Task: estimate the ωB97M-V//ωB97X-D3(BJ) result for gas-phase Mo(CO)(N₂)⁺ production via e⁻ + Mo(CO)₂(N₂) → Mo(CO)(N₂)⁺ + CO + 2e⁻ (remark: not checked against measurements).
Answer: thermodynamic energy threshold E_thr at 0 K 8.10 eV

Q: What does B2GP-PLYP-D3(BJ)//ωB97X-D3(BJ) give for the gas-phase electron-impact dissociative ionization TiOI₂ + e⁻ → I⁺ + TiOI + 2e⁻ (remark: not checked against measurements; includes a large, rough spin-orbit shift)?
A: The thermodynamic energy threshold E_thr at 0 K is 13.57 eV.

Task: estimate the ωB97M-V//ωB97X-D3(BJ) result for the gas-phase electron-impact dissociative ionization SiOI + e⁻ → O⁺ + SiI + 2e⁻ (remark: not checked against measurements).
Answer: thermodynamic energy threshold E_thr at 0 K 19.40 eV

Task: estimate the PBE0-D3(BJ)//ωB97X-D3(BJ) result for dissociative electron capture by Mo(CO)₃(PF₃) in the gas phase giving Mo(CO)₃ + PF₃⁻ (remark: not checked against measurements).
Answer: thermodynamic energy threshold E_thr at 0 K 1.70 eV

Task: estimate the B2GP-PLYP-D3(BJ)//ωB97X-D3(BJ) result for the gas-phase dissociative ionization e⁻ + TaCl4(OAc) → TaCl4 + OAc⁺ (rearranged) + 2 e⁻ (remark: not checked against measurements).
Answer: thermodynamic energy threshold E_thr at 0 K 12.07 eV

Task: estimate the PBE0-D3(BJ)//ωB97X-D3(BJ) result for dissociative attachment of a free electron to an isolated NbF molecule producing Nb and F⁻ (remark: not checked against measurements).
Answer: thermodynamic energy threshold E_thr at 0 K 2.47 eV

Task: estimate the r²SCAN-D4//ωB97X-D3(BJ) result for the gas-phase ion-pair formation e⁻ + Zn(EtCp)2 → Zn(EtCp)⁺ + EtCp⁻ + e⁻ (remark: not checked against measurements).
Answer: thermodynamic energy threshold E_thr at 0 K 8.33 eV

Task: estimate the CCSD(T)//ωB97X-D3(BJ) result for the gas-phase ion-pair formation e⁻ + InMe2(iPr) → InMe(iPr)⁺ + CH3⁻ + e⁻ (remark: not checked against measurements).
Answer: thermodynamic energy threshold E_thr at 0 K 8.33 eV

Q: What does B2GP-PLYP-D3(BJ)//ωB97X-D3(BJ) give for the gas-phase electron-impact dissociative ionization AsF₂Cl + e⁻ → Cl⁺ + AsF₂ + 2e⁻ (remark: not checked against measurements)?
A: The thermodynamic energy threshold E_thr at 0 K is 16.29 eV.

Q: What does r²SCAN-D4//ωB97X-D3(BJ) give for the gas-phase dissociative ionization e⁻ + benzotriazole → C6H4N3⁺ (SMILES c1ccc2c(c1)[N]N=N2) + H + 2 e⁻ (remark: a ground state's spin is unsure)?
A: The thermodynamic energy threshold E_thr at 0 K is 13.55 eV.

Q: What does ωB97M-V//ωB97X-D3(BJ) give for the gas-phase dissociative ionization e⁻ + SiH2(OH)2 → SiH(OH)2⁺ + H + 2 e⁻ (remark: not checked against measurements)?
A: The thermodynamic energy threshold E_thr at 0 K is 10.76 eV.

Q: What does PBE0-D3(BJ)//ωB97X-D3(BJ) give for the gas-phase ion-pair formation e⁻ + WOS2 → WS2⁺ + O⁻ + e⁻ (remark: not checked against measurements)?
A: The thermodynamic energy threshold E_thr at 0 K is 13.07 eV.

Q: What does r²SCAN-D4//ωB97X-D3(BJ) give for the gas-phase dissociative ionization e⁻ + LaCl3(AsH3) → LaCl3 + AsH3⁺ + 2 e⁻ (remark: not checked against measurements)?
A: The thermodynamic energy threshold E_thr at 0 K is 10.26 eV.

Q: What does r²SCAN-D4//ωB97X-D3(BJ) give for the gas-phase electron-impact dissociative ionization ZrCl(NH₂)₂ + e⁻ → Cl⁺ + Zr(NH₂)₂ + 2e⁻ (remark: not checked against measurements; a ground state's spin is unsure)?
A: The thermodynamic energy threshold E_thr at 0 K is 18.58 eV.

Q: What does r²SCAN-D4//ωB97X-D3(BJ) give for the gas-phase dissociative ionization e⁻ + CF3 → CF2⁺ + F + 2 e⁻ (remark: not checked against measurements)?
A: The thermodynamic energy threshold E_thr at 0 K is 15.00 eV.

Task: estimate the r²SCAN-D4//ωB97X-D3(BJ) result for the gas-phase ion-pair formation e⁻ + ZnMe2(NHMe2) → ZnMe(NHMe2)⁺ + CH3⁻ + e⁻ (remark: not checked against measurements).
Answer: thermodynamic energy threshold E_thr at 0 K 7.90 eV

Task: estimate the B2GP-PLYP-D3(BJ)//ωB97X-D3(BJ) result for the gas-phase dissociative electron attachment e⁻ + Pt(MeCp) → Pt⁻ + MeCp (remark: not checked against measurements).
Answer: thermodynamic energy threshold E_thr at 0 K 0.81 eV

Task: estimate the CCSD(T)//ωB97X-D3(BJ) result for the gas-phase dissociative ionization e⁻ + GeMeI → GeI⁺ + CH3 + 2 e⁻ (remark: not checked against measurements).
Answer: thermodynamic energy threshold E_thr at 0 K 9.79 eV

Task: estimate the B2GP-PLYP-D3(BJ)//ωB97X-D3(BJ) result for the gas-phase dissociative ionization e⁻ + GeMe3(NEtMe) → GeMe2(NEtMe) + CH3⁺ + 2 e⁻ (remark: not checked against measurements).
Answer: thermodynamic energy threshold E_thr at 0 K 13.00 eV

Q: What does B2GP-PLYP-D3(BJ)//ωB97X-D3(BJ) give for the gas-phase dissociative ionization e⁻ + FeCpH → FeCp⁺ + H + 2 e⁻ (remark: not checked against measurements)?
A: The thermodynamic energy threshold E_thr at 0 K is 9.72 eV.

Q: What does CCSD(T)//ωB97X-D3(BJ) give for the gas-phase dissociative electron attachment e⁻ + SnHEt → SnEt⁻ + H (remark: not checked against measurements)?
A: The thermodynamic energy threshold E_thr at 0 K is 1.63 eV.

Task: estimate the r²SCAN-D4//ωB97X-D3(BJ) result for the gas-phase dissociative ionization e⁻ + iPrNH2 → (CH3)2CNH2⁺ + H + 2 e⁻ (parent molecule: isopropylamine).
Answer: thermodynamic energy threshold E_thr at 0 K 8.93 eV

Task: estimate the CCSD(T)//ωB97X-D3(BJ) result for gas-phase B(OH)⁺ production via e⁻ + B(OH)₂ → B(OH)⁺ + OH + 2e⁻ (remark: not checked against measurements).
Answer: thermodynamic energy threshold E_thr at 0 K 13.85 eV

Task: estimate the ωB97M-V//ωB97X-D3(BJ) result for the gas-phase electron-impact dissociative ionization ScOBr + e⁻ → Br⁺ + ScO + 2e⁻ (remark: not checked against measurements).
Answer: thermodynamic energy threshold E_thr at 0 K 15.87 eV